Computed values

the reaction Ir(acac)3(g) + 9/2 H2(g) → Ir(s) + 3 CH3CHCH2(g) + 3 CH2CO(g) + 3 H2O(g) (acac: acetylacetonate) was studied in ωB97M-V with measured sublimation enthalpies (remark: this method missed its lab check), where its reaction enthalpy at 298 K equals 2.46 eV. Within r2SCAN on r2SCAN+rVV10 geometries, a C atom (in C4F5; bonded to 2 F and C; 3.4 Å above the adsorbate-free surface's top heavy atom) of reacted hexafluorobutadiene (split into C4F5 (on Si) and F (on Si)) on H-terminated Si(100)-(2×1) (one H per dimer atom) (areal coverage of 0.85 per square nanometer) (remark: other products may be lower; less sure, as electrons probably drifted into a level that the hole pulls down) is found to have a Bader charge of C (with the core hole, counting its charge) of 0.26 e and an adsorbate's gain of Bader electrons with the core hole (which overstates the charge transfer) of 0.19. Within r2SCAN+rVV10, an unsupported c-ZrO₂(111) film (P-43m, 5 cation layers) (45 Å² surface cell, 2 O swapped for NH on each of the top and bottom faces) (remark: not checked against measurements; the film left that phase as it relaxed, and what it became depends on the search; sensitive to the arrangement of H; the k-mesh can miss a band edge) is found to have an ionisation energy (mean of both faces) of 5.52 eV, an electron affinity (mean of both faces) of 2.04 eV and a calculated band gap (counting any surface states) of 3.48 eV. Within B2GP-PLYP-D3(BJ)//ωB97X-D3(BJ), the gas-phase ion-pair formation e⁻ + Co(allyl)(CO)3 → Co(CO)3⁺ + allyl⁻ + e⁻ (remark: not checked against measurements; the double hybrid and the other functionals disagree) is found to have a thermochemical threshold energy at 0 K of 10.72 eV. Within rev-vdW-DF2, the reaction Ru(chd)(CO)3* + O* → Ru(CO)3* + cyclo[CH(O)CH2CH2CHCHCH]* on Ru(0001) precovered with 7.5 O per nm² (1.59 nm² cell, chd: 1,3-cyclohexadiene) (remark: this method missed its lab check on clean surfaces' barriers; the barrier may be too high, as the path starts above the reactants' lowest state; only an estimate, as no saddle converged; the clean surface's cell may differ in width; the clean surface's value is doubtful) is found to have an energy of the transition state less that on the clean surface, both relative to the gas of 2.77 eV. Within r2SCAN+rVV10, Cl/Pt(110) with 13.8 Cl atoms nm⁻² adsorbed on the originally clean surface (0.87 nm² surface cell) (remark: a rebuilt layer, which a real surface needn't reach; its electronic state is in doubt; r2SCAN+rVV10's magnetism here may be an artefact) is found to have a mean Bader charge before the modification (surface Pt bonded to 1 Cl of the added atoms) of -0.02 e, a mean Bader charge after the modification (surface Pt bonded to 1 Cl of the added atoms) of 0.17 e, a mean length of the intact back bonds to Pt before the modification (surface Pt bonded to 1 Cl of the added atoms) of 2.736 Å and a mean length of the intact back bonds to Pt after the modification (surface Pt bonded to 1 Cl of the added atoms) of 2.760 Å. the cleavage of the In–N bond by aqueous F⁻ in the In(OH)₂(H₂O)-NHIn(OH)₂(H₂O) cluster model of InN (3 additional explicit waters, etchant concentration 1 mol/L, via initial coordination of the entering group to the metal) was studied in LC-ωPBE-D3(BJ)/SMD//B3LYP-D4 (remark: this method missed its lab check; includes the metal's uptake of water; the metal may hold too few waters; forms with a further bridge, which can be much lower, were left out), where its Gibbs energy of the reactant complex relative to the separated reactants (25 °C) equals -3.0 kJ/mol, its Gibbs energy of the first transition state relative to the separated reactants (In-F forms, 25 °C) equals 22.1 kJ/mol, its Gibbs energy of the intermediate relative to the separated reactants (with the bond whole and a new group other than water on the metal, 25 °C) equals -23.8 kJ/mol, its Gibbs energy of the second transition state relative to the separated reactants (In-N breaks, 25 °C) equals 48.8 kJ/mol and its Gibbs energy of the product complex relative to the separated reactants (25 °C) equals -3.0 kJ/mol. Within harmonic transition-state theory on RPBE//rev-vdW-DF2, the reaction H2* + Cl* → HCl* + H* on Rh(111) precovered with 6.0 I per nm² (surface cell area 1.01 nm²) (remark: DFT didn't follow the whole path) is found to have a log10 of the forward rate constant in s⁻¹ (200 °C, per site at unit coverages) of 1.7, a log10 of the forward rate constant in s⁻¹ (300 °C, per site at unit coverages) of 3.5, a log10 of the forward rate constant in s⁻¹ (400 °C, per site at unit coverages) of 4.9 and a log10 of the backward rate constant in s⁻¹ (300 °C, per site at unit coverages) of 3.0. an isolated AlN(0001) slab of 6 cation planes built from the P6_3mc wurtzite phase (2×2 cell, with 1 × (N³⁻ added on the positive face and N³⁻ taken off on the negative face) per 33 Å² cell) was studied in LDA on r2SCAN+rVV10 geometries (remark: not checked against measurements; unsure, as the film's gap is nearly or fully closed in r2SCAN+rVV10), where its surface energy (mean of both faces) equals 3.36 J/m2, its energy relative to the bulk wurtzite (P63mc) phase equals 582.5 meV per cation, its energy change from the bare film (per pair of charges put on the faces, negative if favorable) equals -1.456 eV and its vacuum level at the polarization's positive face minus that at its negative face equals -0.11 eV. An In atom (bonded to 5 O; 3.10 Å from the defect) at an O vacancy holding one H (charge -1; as H on metal; the missing O was bonded to 1 In and 2 Ga; nearest metals Ga at 1.9 Å, Ga at 2.1 Å, In at 2.2 Å, In at 3.5 Å and Ga at 3.7 Å) in amorphous InGaO_x (In/Ga = 1/1) was studied in HSE06 on r2SCAN geometries (remark: such values missed their lab check, which had only other elements; a learned potential made the glass; metals trap two of the electrons, and in HSE06 such forms are almost never as stable as charge +1), where its quadrupole coupling C_Q of ¹¹⁵In equals 333 MHz. The reaction [C4H9O3P]H* + MoO2Cl2 → [C4H9O3P]MoOCl2(OH)* at a full inhibitor layer of butylphosphonic acid (bound by BuPO3H2 → PC4H10O3* + ½ H2; 5.9 per nm²) on bare molybdenum(110) (1.54 nm² supercell) was studied in r2SCAN+rVV10, where its Bader charge of the reacting H atom at the transition state equals 0.60 e and its Bader charge of the reacting Mo atom at the transition state equals 2.25 e. Within RPBE on PBEsol geometries, 71° mixed dislocations with b = 1/2⟨111⟩ in cubic vanadium (V) (Im-3m, No. 229) (Burgers vector b = 1/2⟨111⟩, line direction ξ = ⟨111⟩, glide on (110), dipole supercell, d_core–core = 21 Å) (remark: not checked against measurements) is found to have a line energy (core and elastic parts) of 0.546 eV/Å. Tris(dimethylamino)silane adsorbed on a full inhibitor layer of aniline (bound by aniline → C6H6N* + ½ H2; 2.0 per nm²) on bare W(110) (1.48 nm² cell) was studied in rev-vdW-DF2//r2SCAN+rVV10 (remark: not checked against measurements; its electronic state is in doubt), where its molecular adsorption energy (negative if bound) equals -0.85 eV. Within r2SCAN, wurtzite AlN with Zr on 12.5% of the cation sites and compensating vacancies on 4.17% of the cation sites (stress-free, one quasi-random Al40Zr6N48 cell) (remark: the same calculation in HSE06 missed its lab check) is found to have a calculated band gap (counting any defect levels) of 2.82 eV. single-layer GaSe covered by an antiparallel PtSe₂ monolayer in the AbbA AcB arrangement (site order bottom to top, uppercase = anion, coherently strained layers) was studied in r2SCAN+rVV10 (remark: not checked against measurements), where its energy relative to AbbA BaC stacking equals 75.21 meV per unit cell, its interlayer spacing between the facing atomic planes equals 3.877 Å and its electrostatic potential step (vacuum above minus below) equals -74.9 mV. Within r2SCAN, V_{Si} in orthorhombic Ru₂Si (Pnma, No. 62) (remark: this method missed its lab check on diffusion in compounds; its lowest form is Ru vacancy plus Ru on Si's site) is found to have a migration barrier (along a) of 2.87 eV, an activation energy of diffusion, formation plus migration (along a, stoichiometric crystal at 300 °C) of 5.11 eV, a saddle-point energy relative to the unreconstructed defect (along a) of 2.30 eV, a migration barrier (along b) of 2.05 eV, an activation energy of diffusion, formation plus migration (along b, stoichiometric crystal at 300 °C) of 4.29 eV and a migration barrier counted from the lowest metastable state on its path (along b) of 1.67 eV. Hᵢ in zinc-blende indium phosphide (defect charge -1, conc. 1E20 cm-3, temp. 300 K, relaxation-time approx., w/o free-carrier scattering) was studied in HSE06 (partly with r2SCAN force constants) + T-matrix and Boltzmann transport (remark: the same calculation in r2SCAN missed its lab check on dopants that give free carriers; the defect's scattering is probably a little low; rough, as an atom is too loosely held to be harmonic; rough, as it relaxed to another structure than r2SCAN's; that move may be an artifact of one k-point), where its phonon frequency (below which 50% of the heat is carried) equals 1.9 THz and its phonon mean free path (below which 50% of the heat is carried) equals 170 nm. Within r2SCAN on HSE06 geometries, Cr_{Si} in alpha-quartz silica (P3₂21, No. 154) (charge 0, spin 1, about C2 symmetry, nucleus: O with 1 Si at 1.62 Å and 1 Cr at 1.74 Å, 1.74 Å from the atom with the most spin, mean of 2 alike, the higher in isotropic coupling's size of 2 such) is found to have a quadrupole coupling eQVzz/h of ¹⁷O of -4.09 MHz and a net spin on the atom (in its Voronoi cell) of 0.045 electrons. the gas-phase dissociative ionization e⁻ + Sr(allyl)2 → Sr(allyl)⁺ + allyl + 2 e⁻ was studied in r2SCAN-D4//ωB97X-D3(BJ) (remark: not checked against measurements), where its thermochemical threshold energy at 0 K equals 7.19 eV. S segregant at the N-terminated Mo(110)/TiN(111) coincidence interface (minimum-energy site, areal solute density 1/0.98 nm⁻², commensurate 14:13 surface cells, θ = 0.8°, ε(TiN) = 0.2%, -2.7%) was studied in r2SCAN (remark: an idealized interface, with no sites tried inside the TiN), where its shortest S-Mo distance from the solute equals 2.32 Å, its shortest S-N distance from the solute equals 2.66 Å, its Bader charge of the S solute equals -0.99 e and its Voronoi volume of the S solute equals 14.4 Å³. Within r2SCAN-D4//PBE0-D3(BJ), the gas-phase reaction MoO2H2 → MoO2H + H (remark: not checked against measurements) is found to have a bond dissociation enthalpy at 298 K of 295.8 kJ/mol. An ordered monolayer of the phosphonic acid C11H25O3P (R-PO(OH)2 → RPO3H* + H*, R = undecyl, H* on a surface anion) on bare Cu2O(111) (4.84 molecules per nm², 3 per cell) was studied in rev-vdW-DF2 (remark: a non-stoichiometric surface may be more stable; not every molecule is bonded to the surface; protons moved, so the layer isn't quite the equation's product; includes a rearrangement of the surface), where its number of gauche bonds in the tails equals 0 per cell, its mean number of bonds to the surface equals 0.67 per molecule and its mean bond length from the molecule's O to the surface's Cu equals 1.88 Å. Ru_{Y} in cubic yttrium oxide (Ia-3, No. 206) (lattice site of multiplicity 8 and Wyckoff letter a, bonded to 6 O, bond lengths averaging 2.28 Å) was studied in HSE06 (remark: a charge may not be stable; the carriers may be the host's own; a further charge may be stable), where its lowest stable charge equals -4 e. the gas-phase reaction IrCp(CO)(SMe2) → IrCp(CO) + Me2S was studied in a collision-limit estimate on PBE0-D3(BJ) (remark: not checked against measurements; a ground state's spin is unsure), where its log10 of an upper bound on the high-pressure rate constant in s⁻¹ (200 °C) equals -3.4, its log10 of an upper bound on the high-pressure rate constant in s⁻¹ (300 °C) equals 0.7 and its log10 of an upper bound on the high-pressure rate constant in s⁻¹ (400 °C) equals 3.5. Within r2SCAN + Boltzmann transport, Al-terminated C15 Al2Y(100) with a flat, clean surface (primitive surface cell) (remark: this method missed its lab check on pure metals) is found to have a diffuseness 1 - p of electron scattering (share of drift momentum lost, 0 if specular) of 0.397, an added resistivity times thickness per surface of a thick film (averaged over current directions) of 12.34 μΩ cm nm, an added resistivity times thickness per surface of a thick film (current along the less resistive of two perpendicular surface axes) of 11.11 μΩ cm nm, an added resistivity times thickness per surface of a thick film (current along the more resistive of two perpendicular surface axes) of 13.57 μΩ cm nm, a diffuseness 1 - p of electron scattering (share of drift momentum lost, 0 if specular) (before relaxation) of 0.403 and an added resistivity times thickness per surface of a thick film (if it were fully diffuse) of 31.09 μΩ cm nm. Within rev-vdW-DF2//r2SCAN+rVV10, the reaction Ru(chd)(CO)3 → Ru(chd)(CO)2* + CO (neutral ligand's displacement; chd = 1,3-cyclohexadiene) on hydroxylated monoclinic HfO2(-111), with 2.3 terminal OH and 2.3 bridging OH per nm² (1.31 nm² cell) (remark: not checked against measurements) is found to have an adsorption energy before reaction (negative if bound) of -0.74 eV, a reaction energy (from the separated reactants to the separated products) of 0.52 eV, a reaction energy (from the separated reactants to the separated products, at the best site found) of 0.45 eV, a reaction energy (from the separated reactants to the adsorbed products, before desorption) of 0.30 eV and a desorption energy of the gaseous product of 0.22 eV. Within r2SCAN, an O atom (bonded to 1 Ga and 2 Zn; 3.05 Å from the defect) at interstitial H (charge +1; as a hydroxyl; nearest metals Ga at 2.4 Å, In at 2.7 Å, Ga at 2.8 Å, Zn at 2.9 Å and In at 3.5 Å) in low-density a-InGaZnO₄ model with ρ = 5.53 g·cm⁻³ (remark: such values missed their lab check; a learned potential made the glass) is found to have a quadrupole coupling C_Q of ¹⁷O of 5.65 MHz and a field-gradient asymmetry η of 0.20. Within PBEsol, Ge_{Si} in orthorhombic dinickel silicide (Ni₂Si) (Pnma, No. 62) (remark: not checked against measurements) is found to have a formation energy relative to that of Ge's most stable site (extreme Ni-rich limit, where a native defect costs no energy) of 0.00 eV, a formation energy relative to that of Ge's most stable site (extreme Si-rich limit, where a native defect costs no energy) of 0.00 eV and a formation energy relative to that of Ge's most stable site (chemical potentials midway between their two extremes) of 0.00 eV. Within HSE06 on r2SCAN geometries, an O atom (bonded to 1 In and 3 Zn; 2.92 Å from the defect) at an O vacancy holding one H (charge +1; as H on metal; the missing O was bonded to 3 In and 1 Zn; nearest metals Zn at 2.0 Å, In at 2.1 Å, In at 2.2 Å, In at 2.7 Å and Zn at 2.8 Å) in amorphous In-Zn oxide (In:Zn = 1:3) (remark: such values missed their lab check; a learned potential made the glass) is found to have a quadrupole coupling C_Q of ¹⁷O of 3.36 MHz. A Zr atom (bonded to 6 O at 2.01 to 2.29 Å; 2.2 Å from the defect's centre; 3.7 Å into the orthorhombic Hf0.5Zr0.5O2 from the interface) at an O vacancy (charge +1; spin moment 1 μB; 3.0 Å into the orthorhombic Hf0.5Zr0.5O2 from the interface) in a stack of orthorhombic Hf0.5Zr0.5O2(100) on amorphous SiO2 was studied in HSE06 ΔSCF (remark: atoms' shifts narrowly missed their lab check; one small model of the interface; the alloy is an ordered stand-in; the mean of any spin-split line; includes a move of the unpaired electrons, which photoemission may not show), where its core-level Zr 3d binding-energy shift (relative to the mean line inside the orthorhombic Hf0.5Zr0.5O2 without the defect) equals -0.98 eV. Within r2SCAN+rVV10//rev-vdW-DF2, the (101) surface of tetragonal pentamolybdenum trisilicide (Mo₅Si₃) (I4/mcm, No. 140) (outer planes as cut: Mo/Mo/Si/Mo at depths of 0.0/0.7/1.1/1.3 Å, axes: 9.7 × 9.7 × 4.9 Å) (remark: not checked against measurements) is found to have a work function of 4.28 eV. Within r2SCAN+rVV10, wurtzite AlN with 4.17% Mg and 2.08% V on the cation sublattice (fully relaxed, single Al₄₅Mg₂VN₄₈ SQS, single domain) (remark: this method missed its lab check) is found to have a piezoelectric constant d33 of 5.7 pm/V, a piezoelectric constant d31 of -2.3 pm/V, a piezoelectric constant d15 of -2.5 pm/V and a piezoelectric constant d33,f of a clamped film (along c) of 4.32 pm/V.